Calculated properties

DFT-LDA predicts that tetragonal CaRu4Sn6(001) surface (space group I-42m) (9.8 Å slab) (remark: doubtful: it includes the strain energy of another functional's geometry) has a surface energy γ of 1.66 J/m^2.
r2SCAN meta-GGA gives triclinic AlSbTe3(001) surface (space group P-1) (21.5 Å slab) a surface energy γ of 0.03 J/m^2.
DFT (PBEsol) gives hexagonal Ir3Zn(11-20) surface (space group P-6m2) (5.4 Å slab) a surface energy γ of 2.87 J/m^2.
r2SCAN meta-GGA gives hexagonal Cu3Ga3Pd(0001) surface (space group P6_3/m) (10.4 Å slab) a surface energy γ of 1.04 J/m^2.
PET-MAD-S 1.6 (machine-learned potential) gives tetragonal Mo2O6W(100) surface (space group P4_2/mnm) (9.8 Å slab) a surface energy γ of 1.31 J/m^2.
DFT (PBEsol) gives tetragonal Ga6Ir4Y(001) surface (space group I-42m) (4.6 Å slab) a surface energy γ of 1.77 J/m^2.
r2SCAN meta-GGA predicts that tetragonal LaPdSi(110) surface (space group I4_1md) (12.0 Å slab) has a surface energy γ of 1.15 J/m^2.
HSE06 hybrid DFT predicts that orthorhombic Cu2S3Si(010) surface (space group Fdd2) (11.0 Å slab) has a surface energy γ of 0.42 J/m^2.
HSE06 hybrid DFT predicts that cubic N4OSr8(001) surface (space group F-43m) (10.8 Å slab) (remark: doubtful: it includes the strain energy of another functional's geometry) has a surface energy γ of 0.46 J/m^2.
SOGGA predicts that rhombohedral CoRh3Ru3(11-20) surface (space group R3m) (5.3 Å slab) (remark: doubtful: it includes the strain energy of another functional's geometry) has a surface energy γ of 3.17 J/m^2.
optB88-vdW gives hexagonal Bi2Mg6Rh(10-10) surface (space group P-62m) (7.0 Å slab) (remark: doubtful: it includes the strain energy of another functional's geometry) a surface energy γ of 0.60 J/m^2.
r2SCAN+D3(BJ) predicts that orthorhombic ordered Sc0.6Ga0.4N(010) surface (space group Immm) (6.7 Å slab) has a surface energy γ of 1.44 J/m^2.
r2SCAN+SOC gives rhombohedral Ti3W4(0001) surface (space group R-3m) (12.7 Å slab) a surface energy γ of 3.37 J/m^2.
r2SCAN meta-GGA predicts that monoclinic BMnSi(010) surface (space group P2_1/m) (5.7 Å slab) (remark: doubtful) has a surface energy γ of 2.17 J/m^2.
DFT-LDA predicts that the (100) surface of LiMgBN2 (space group I-4m2) (3.8 Å film) (remark: doubtful: it includes the strain energy of another functional's geometry) has a surface energy γ of 0.77 J/m^2.
r2SCAN meta-GGA gives trigonal MgSSe2Zn2(11-20) surface (space group P3m1) (8.0 Å slab) a surface energy γ of 0.44 J/m^2.
HISS+SOC gives tetragonal ordered ScAs0.5Sb0.5(110) surface (space group P4/mmm) (16.9 Å slab) (remark: doubtful: it includes the strain energy of another functional's geometry) a surface energy γ of 0.56 J/m^2.
PET-OMat-S (machine-learned potential) predicts that monoclinic IrTi4Zr(010) surface (space group C2/m) (6.7 Å slab) has a surface energy γ of 1.65 J/m^2.
r2SCAN meta-GGA gives hexagonal Al3NiY3Zn2(10-10) surface (space group P-62m) (6.0 Å slab) a surface energy γ of 1.41 J/m^2.
DFT (PBEsol) gives orthorhombic LaO3(001) surface (space group Cmcm) (4.2 Å slab) a surface energy γ of 0.53 J/m^2.
DFT (PBEsol) gives trigonal Ni5Pt(10-10) surface (space group P-3m1) (8.9 Å slab) a surface energy γ of 2.29 J/m^2.
PET-OMAD-S (machine-learned potential) predicts that tetragonal Cu2Hf3Rh(110) surface (space group P4/mmm) (9.2 Å slab) has a surface energy γ of 1.64 J/m^2.
SevenNet-l3i5 (machine-learned potential) predicts that trigonal InO3Si(11-20) surface (space group P-31m) (7.1 Å slab) has a surface energy γ of 0.87 J/m^2.
PET-OMAD-S (machine-learned potential) gives the (110) surface of Y3Ag2Al (space group P4/mmm) (10.1 Å film) a surface energy γ of 1.01 J/m^2.
r2SCAN+SOC predicts that monoclinic Mo4Nb4W3(110) surface (space group C2/m) (4.4 Å slab) (remark: doubtful: it includes the strain energy of another functional's geometry) has a surface energy γ of 2.98 J/m^2.
DFT (PBEsol) gives the (110) surface of Pb4SnS5 (space group C2/m) (7.8 Å film) a surface energy γ of 0.44 J/m^2.
DFT (PBEsol) gives the (010) surface of SrMg2CrN4 (space group Pmn21) (11.2 Å film) a surface energy γ of 1.09 J/m^2.
r2SCAN+SOC predicts that orthorhombic BaBiCdPSr(100) surface (space group Cmc2_1) (6.9 Å slab) (remark: doubtful: it includes the strain energy of another functional's geometry) has a surface energy γ of 0.68 J/m^2.
DFT (PBEsol) predicts that tetragonal Ge2HfNi2(100) surface (space group P4/nmm) (7.5 Å slab) has a surface energy γ of 1.77 J/m^2.
r2SCAN meta-GGA gives tetragonal CuNi5(101) surface (space group P4/mmm) (9.6 Å slab) a surface energy γ of 2.35 J/m^2.
r2SCAN meta-GGA predicts that tetragonal AlPdRhZr(100) surface (space group I-4m2) (8.3 Å slab) has a surface energy γ of 1.80 J/m^2.
DFT (PBEsol) predicts that tetragonal Ag4InSc5(110) surface (space group P4/mmm) (7.2 Å slab) has a surface energy γ of 1.28 J/m^2.